Compound	Symmetry	Method	Bulk elastic modulus [GPa]
Y4PdAu2Zn	R-3m	DFT (r2SCAN)	87